{"formula": "GaN(10-10), with one NH2 on each top Ga and one H on each top N, after adsorbing 4.1 HCl per nm²", "case": "removal of one surface atom as NH3(g), 0.99 nm² cell", "xc": "rev-vdW-DF2//r²SCAN+rVV10", "remark": "not checked against measurements; an upper bound", "energy cost of removal at the easiest site found, with any ligands abstracted from the surface [eV]": 0.96}
{"formula": "dissociation of Mo(C6H6)2(NH3)* into Mo(C6H6)(NH3)* and C6H6* on Mo/N-terminated β-Mo2N(001)", "xc": "harmonic transition-state theory on RPBE//rev-vdW-DF2", "remark": "an adsorbate's ring lies on the surface, and has nearly left its metal", "log10 of the forward rate constant in s⁻¹ at 200 °C": 7.7, "log10 of the forward rate constant in s⁻¹ at 300 °C": 8.8, "log10 of the forward rate constant in s⁻¹ at 400 °C": 9.6}
{"formula": "AlP (F-43m) with C replacing 1.56% of the Al atoms (3.8×10²⁰ cm⁻³)", "case": "periodically repeated neutral dopants, lattice constants fixed at the undoped r2SCAN values, no SOC", "xc": "r²SCAN", "remark": "not checked against measurements", "magnetic moment per impurity atom [μ_B]": 0.81, "C magnetic moment [μ_B]": 0.11, "moment carried by the atoms neighbouring carbon [μ_B]": 0.15}
{"formula": "anatase TiO2 (I41/amd) doped with Ce on 3.12% of the Ti sites (9.1×10²⁰ cm⁻³)", "case": "periodically repeated neutral dopants, lattice constants fixed at the undoped r2SCAN values, no SOC", "xc": "r²SCAN", "remark": "not checked against measurements", "energy of the lowest VBM-derived level in the doped crystal relative to the undoped VBM [eV]": -0.190, "VBM spectral weight (lowest split component) [%]": 7, "doping-induced shift of the second-lowest VBM-derived level [eV]": 0.006, "spectral weight carried by the second-lowest component of the split valence band maximum [%]": 82}
{"formula": "Si", "case": "Se–F defect pair (Se_Si–F_i), charge 0, spin 1/2, about Cs symmetry, nucleus: Si with 4 Si at 2.34 to 2.36 Å, 5.79 Å from the atom with the most spin, mean of 2 alike", "xc": "r²SCAN on HSE06 geometries", "remark": "probably depends on the cell's size; sensitive to the k-mesh", "N↑ − N↓ in the atom's Voronoi cell [electrons]": 0.004}
{"formula": "bixbyite In2O3", "sg": "Ia-3", "case": "N on O's site next to Ti on In's site, charge +3, spin 1/2, on the In site with 6 O at a mean 2.19 Å, about C1 symmetry, nucleus: In with 5 O at 2.12 to 2.17 Å and 1 N at 2.52 Å, 2.52 Å from the atom with the most spin", "xc": "HSE", "remark": "the isotropic part lacks core polarization", "smallest-magnitude principal value of the ¹¹⁵In hyperfine tensor [MHz]": -7.13, "principal ¹¹⁵In hyperfine coupling constant of intermediate magnitude [MHz]": -29.2, "A(¹¹⁵In) principal value (largest in magnitude) [MHz]": -30.4}
{"formula": "a-GaZnO (Ga:Zn = 1:5)", "case": "Zn atom (neighbours O at 1.91, 1.92 and 1.98 Å; nearest metal Zn at 2.60 Å; 1.93 Å from the defect) at an O vacancy holding one H (charge 0; as H on metal; the missing O was bonded to 4 Zn; nearest metals Zn at 1.9 Å, Zn at 1.9 Å, Zn at 2.2 Å, Zn at 2.7 Å and Zn at 2.9 Å)", "xc": "LAK on r²SCAN geometries", "remark": "not checked against measurements; a learned potential made the glass; it may ionize in a larger cell; the isotropic part lacks core polarization; this form is never the stable one in HSE06", "A_iso(⁶⁷Zn) [MHz]": 220, "smallest-magnitude ⁶⁷Zn A-tensor principal component [MHz]": 207, "zinc-67 principal hyperfine parameter A of intermediate magnitude [MHz]": 211, "⁶⁷Zn hyperfine tensor eigenvalue of greatest magnitude [MHz]": 241}
{"formula": "a-In–Ga–Zn–O with cation ratio In:Ga:Zn = 3:1:1", "case": "In atom (with a share of the trapped electrons; neighbours O at 2.18, 2.19, 2.29 and 2.58 Å; nearest metal Zn at 2.72 Å; 2.22 Å from the defect) at an O vacancy holding one H (charge -1; as H on metal; the missing O was bonded to 2 In and 2 Zn; nearest metals Zn at 1.9 Å, In at 2.2 Å, In at 2.3 Å, Zn at 2.3 Å and Zn at 3.0 Å)", "xc": "LAK on r²SCAN geometries", "remark": "such values missed their lab check, which had only other elements; a learned potential made the glass; it may ionize in a larger cell; metals trap two of the electrons, and in HSE06 such forms are almost never as stable as charge +1; the sign means little, as η is near 1", "nuclear quadrupole interaction constant C_Q(¹¹⁵In) [MHz]": -331, "EFG asymmetry parameter η": 0.87}
{"formula": "InGaZnO4", "sg": "P2/m, #10", "case": "Ga–vacancy defect pair (Ga_Zn–V_Zn), no cation disorder, net spin moment per supercell 1 μB in charge state +2 and 0 μB in charge state +1", "xc": "r²SCAN", "remark": "one charge is never the lowest (negative U); such values missed their lab check", "effective phonon frequency ħΩ for charge state +2 in the +2/+1 configuration coordinate diagram [meV]": 26, "Franck–Condon shift dFC in charge state +1, from the geometry of charge state +2 [eV]": 1.32, "Huang–Rhys S of the final charge state +1 after a vertical transition at the geometry of charge state +2": 41, "effective phonon frequency ħΩ for charge state +1 in the +2/+1 configuration coordinate diagram [meV]": 28}
{"formula": "bare Rh(111)", "case": "band of the umbrella of CH3 bonded to C (mixed with the antisymmetric deformation of CH3 bonded to C; one mode per cell) at the reacting site before the step Et* + H* → C2H6 (earlier: C2H6 dissociates at a bond to H), 1.0 nm² cell", "xc": "r²SCAN+rVV10", "remark": "not checked against measurements", "surface-normal component of the infrared intensity per cell [km/mol]": 2.9}
{"formula": "Mg3CdTe4", "sg": "P-43m", "case": "As on Mg's site, an ordered alloy", "xc": "r²SCAN+rVV10 with HSE06 band edges", "remark": "such peaks were too low in GaN", "emission peak energy for radiative hole capture in charge state 0 [eV]": 0.82}
{"formula": "a-GaZnO (Ga:Zn = 2:1)", "case": "Ga atom (with a share of the trapped electrons; neighbours O at 1.84, 1.95 and 2.07 Å; nearest metal Ga at 2.64 Å; 1.54 Å from the defect) at an O vacancy (charge 0; the missing O was bonded to 3 Ga; nearest metals Ga at 1.4 Å, Ga at 1.5 Å, Ga at 2.8 Å, Ga at 3.4 Å and Ga at 3.6 Å)", "xc": "LAK on r²SCAN geometries", "remark": "such values missed their lab check; a learned potential made the glass; includes a lasting rearrangement of the glass; the sign means little, as η is near 1", "⁷¹Ga quadrupole coupling constant (C_Q) [MHz]": 24.8, "EFG asymmetry parameter η": 0.94}
{"formula": "H diffusion along the coincidence interface of Ru(0001) with Al-terminated α-Al2O3(0001)", "case": "near-coincidence 3:1 cell, rotated through 30°, Al2O3 layer under -1.6% and -1.6% in-plane strain", "xc": "RPBE", "remark": "the same calculation in r2SCAN missed its lab check; an idealized interface; some host atoms leave their sites in the lowest form; the cell's two interfaces act on each other across the thin layer", "Em of interstitial H along [2-1-10] [eV]": 0.43, "Em of interstitial H along [01-10] [eV]": 0.43}
{"formula": "the aqueous cleavage of the Si-Si bond of Si(SiH3)2(OH)-SiH3 (a cluster model of silicon) by OH⁻", "case": "2 further explicit waters, etchant at 1 mol/L, associative path", "xc": "DLPNO-CCSD(T)/CBS//B3LYP-D4 plus ωB97M-V/SMD solvation", "remark": "this method missed its lab check", "ΔG(separated reactants → reactant complex) at 25 °C [kJ mol⁻¹]": -33.7, "first transition-state free energy with respect to infinitely separated reactants (silicon–oxygen bond formation and hydrogen transfer, 25 °C) [kJ mol⁻¹]": 30.3, "relative free energy ΔG of the adduct IM1 at 25 °C (separated reactants taken as zero) [kJ mol⁻¹]": 8.8, "ΔG(separated reactants → TS2) for Si–Si bond cleavage at 25 °C [kJ mol⁻¹]": 22.0, "Gibbs free energy of the second intermediate (bond cleaved, new group on the central atom) relative to the separated reactants at 25 °C [kJ mol⁻¹]": -2.2, "G(TS3, H transfer) − G(isolated reactants) at 25 °C [kJ mol⁻¹]": 1.2}
{"formula": "beryllium and hafnium co-doped zinc blende GaN, 8.33 at.% Be and 8.33 at.% Hf on the cation sublattice", "case": "σ = 0, single SQS configuration, Ga40Be4Hf4N48", "xc": "DFT-LDA", "remark": "not checked against measurements", "lattice parameter a [Å]": 4.453}
{"formula": "InN (P63mc) with C on 6.25% of the In sites (2.0×10²¹ cm⁻³)", "case": "periodic array of neutral dopants, at the undoped r2SCAN lattice, site symmetry m", "xc": "r²SCAN", "remark": "the same calculation in HSE06 missed its lab check; the host is distorted throughout the cell", "relative SOC correction to m_opt for the undoped host with rigid bands at the same electron concentration n [%]": 0.0}
{"formula": "the reaction Ru(acac)2(CO)2(g) + 6 AlH3(N(CH3)3)(g) → RuAl6(s) + 2 CH3CCC(CH3)O(g) + 6 N(CH3)3(g) + 2 CO(g) + 8 H2(g) + 2 H2O(g)", "case": "acac: acetylacetonate", "xc": "ωB97M(2) with measured sublimation enthalpies and rev-vdW-DF2's formation energy of the solid", "remark": "the same calculation in ωB97M-V missed its lab check", "ΔH_298K for the reaction [eV]": 3.93}
{"formula": "orthorhombic Hf0.5Zr0.5O2 between TiN(111) electrodes with 5.6 more O per nm²", "case": "O atom (bonded to 2 Hf at 2.05 to 2.30 Å and 2 Zr at 2.10 to 2.46 Å; 2.5 Å from the defect's centre; 4.1 Å into the orthorhombic Hf0.5Zr0.5O2 from the electrode's outer plane that the polarization points away from) at an O vacancy (4.0 Å into the orthorhombic Hf0.5Zr0.5O2 from the electrode's outer plane that the polarization points away from) in a stack", "xc": "r²SCAN ΔSCF", "remark": "atoms' shifts narrowly missed their lab check; one small model of the interface; the oxide has a head-to-head domain wall; the oxide's binding energies are probably too high", "O 1s core-electron binding energy (CEBE) from the Fermi level, with one-line calibration to experiment [eV]": 531.43}
{"formula": "H2O* → OH* + H* on Cp-precovered Mo(321) (2.4 Cp/nm²)", "case": "surface cell area 1.67 nm²", "xc": "RPBE//rev-vdW-DF2", "remark": "the layer rearranges into a lower form than its reference; the layer has a lower arrangement that the search missed", "Ea,rev (from separately adsorbed products) [eV]": 2.11}
{"formula": "AlN(0001) (top-layer Al sites: 75% Al-OH, 25% Al-H2O)", "case": "etch step *Al + *OH + HCl(g) → *Al-Cl + H2O(g) (HCl turning OH into H2O), 1.00 nm² surface cell", "xc": "HSE06-D3(BJ)//r²SCAN+rVV10", "remark": "not checked against measurements; a higher saddle may lie on the way; other bonds change too; the polar slab has an unscreened field; the saddle covers only a later part of the step; the saddle covers only part of the step; the saddle may be that of another motion; the surface is metastable, as it has a lower form", "reverse barrier height measured from the adsorbed product state [eV]": 0.20}
{"formula": "reaction Ir(cod)(Cp)* + H* → Ir(cod)* + CpH* on Ir(211)", "case": "cod: 1,5-cyclooctadiene", "xc": "harmonic transition-state theory on rev-vdW-DF2", "remark": "this method missed its lab check on barriers; an adsorbate's ring lies on the surface, and has nearly left its metal; the saddle is only one stage's, and another may be higher; the barrier may be far too high, as the path may not begin at the reactant's lowest pose; DFT didn't follow the whole path", "log10 of the site-normalized forward rate constant in s⁻¹ at unit coverages, 200 °C": -17.8, "log10 of the site-normalized forward rate constant in s⁻¹ at unit coverages, 300 °C": -12.3, "log10 of the site-normalized forward rate constant in s⁻¹ at unit coverages, 400 °C": -8.5}
{"formula": "a-In–Ga–Zn–O with cation ratio In:Ga:Zn = 1:2:1", "case": "O atom (bonded to 2 Ga and 1 Zn; 3.38 Å from the defect) at interstitial H (charge -1; as H on metal; nearest metals Ga at 1.7 Å, In at 2.1 Å, Zn at 3.5 Å, Ga at 3.6 Å and Ga at 3.8 Å)", "xc": "r²SCAN", "remark": "not checked against measurements; a learned potential made the glass; usually not the lowest form at this charge; includes a lasting rearrangement of the glass; without the cell's charged background, about 0.2 eV higher per unit of positive charge; with the core hole its sign may differ", "initial-state contribution to the O 1s binding energy shift from the average over O atoms in the defect-free film [eV]": 0.55, "O 1s BE shift (initial state only, same atom, defective minus pristine) [eV]": 0.12}
{"formula": "Si dangling bond (backed by two Si and one O) with added H near the interface of Al-doped HfO2/SiO2 on Si(001)", "case": "in the silicon layer, 0.5 Å away from interface 4 with SiO2, bottom (001) face", "xc": "HSE", "remark": "one site in one model; a lower structure may be missing; this method missed its lab check", "passivation energy E_pass vs. molecular H2 (EF = Ev + Eg/2 of Si, exothermic if negative) [eV]": -1.38}
{"formula": "2H-MoSe2", "case": "Mn at an interstitial site (Mn_i)", "xc": "HSE", "remark": "this charge state isn't settled", "shortest Mn–Se bond length, q = +2 [Å]": 2.57, "shortest Mn–Se bond length, q = +1 [Å]": 2.58, "shortest Mn–Se bond length, q = 0 [Å]": 2.56, "shortest Mn–Se bond length, q = -3 [Å]": 2.38}
{"formula": "glassy Y2Si2O7", "case": "reaction Si-O + NH3 → Si-NH2 + H-O of one molecule with one Si-O bond, at one 1.61 Å bond between the attacked Si (bonded to 4 O) and the leaving O (bonded to 1 Si and 2 Y, at 88° and 141° to the bond), selected for its low transition state", "xc": "r²SCAN+rVV10", "remark": "a learned potential made the glass; the attacked bond doesn't fully break", "theoretical HOMO–LUMO gap of the product cell at Γ [eV]": 4.75}
{"formula": "amorphous In-Ga-Zn oxide (In:Ga:Zn = 2:1:2)", "case": "In atom (bonded to 5 O at 2.06 to 2.39 Å), defect-free, quenched sample 5", "xc": "r²SCAN with semicore states", "remark": "such values missed their lab check, which had only other elements; a learned potential made the glass; the sign means little, as η is near 1", "nuclear quadrupole interaction constant C_Q(¹¹⁵In) [MHz]": -335}
{"formula": "adsorbate-free Ru(0001)", "case": "band of the C-C stretch of CH3 bonded to C (the 2nd highest in wavenumber of 3 such; 2 modes per cell) at the reacting site after the step Cu(acac)2 → Cu(acac)* + acac*, cell area 1.0 nm²", "xc": "r²SCAN+rVV10", "remark": "such values missed their lab check in r2SCAN+rVV10; the product may have lower forms", "harmonic vibrational frequency of the band's lowest mode [cm⁻¹]": 891, "max. harmonic freq. in the band [cm⁻¹]": 911}
{"formula": "SiBr(CH3)3* dissociation into SiBr(CH3)2* and CH3* on W(110)", "xc": "harmonic transition-state theory on r²SCAN+rVV10//rev-vdW-DF2", "remark": "the same calculation in rev-vdW-DF2 missed its lab check on barriers; only an estimate, as no saddle converged; further bonds break past the saddle", "log10 of the forward rate constant in s⁻¹ at 200 °C": 5.4, "log10 of the forward rate constant in s⁻¹ at 300 °C": 6.8, "log10 of the forward rate constant in s⁻¹ at 400 °C": 7.8, "log10 of the reactive sticking coefficient at 300 °C": -1.8}
{"formula": "gaseous Ti(OtBu)", "case": "name: (tert-butoxo)titanium", "xc": "G0W0@ωB97X-D3(BJ)//ωB97X-D3(BJ)", "remark": "not checked against measurements; a ground state's spin is unsure", "binding energy of occupied level 13 counted down from the HOMO, degenerate levels counted once [eV]": 24.8, "binding energy of occupied level 14 counted down from the HOMO, degenerate levels counted once [eV]": 30.0}
{"formula": "α-Al2O3", "sg": "R-3c, #167", "case": "Cl–Ga defect pair (Cl_O–Ga_Al), charge +2, spin 1/2, about C1 symmetry, nucleus: Al with 6 O at 1.81 to 2.02 Å, 1.86 Å from the atom with the most spin", "xc": "PBEsol on HSE06 geometries", "remark": "the sign means little, as η is near 1", "²⁷Al quadrupolar coupling constant [MHz]": -3.47}
{"formula": "a-InZnO (In:Zn = 1:2)", "case": "O atom (bonded to 1 In and 3 Zn; 3.02 Å from the defect) at interstitial H (charge -1; as H on metal; nearest metals Zn at 1.6 Å, Zn at 1.7 Å, Zn at 3.2 Å, Zn at 3.2 Å and Zn at 3.2 Å)", "xc": "r²SCAN", "remark": "such values missed their lab check; a learned potential made the glass; usually not the lowest form at this charge", "C_Q(¹⁷O) [MHz]": -2.14, "EFG asymmetry parameter η": 0.13}
{"formula": "the aqueous cleavage of the Si-O bond of Si(OH)3-OSi(CH3)3 (a cluster model of a silylated oxide or low-k film) by HF", "case": "3 further explicit waters, etchant at 1 mol/L, associative path", "xc": "PBE0-D3(BJ)/SMD//B3LYP-D4", "remark": "this method missed its lab check", "activation free energy at 25 °C (largest rise from the reactants or any earlier minimum) [kJ mol⁻¹]": 62.9, "log10 of the pseudo-first-order Eyring rate constant per bond in s⁻¹ at 25 °C and 1 mol/L etchant": 1.8}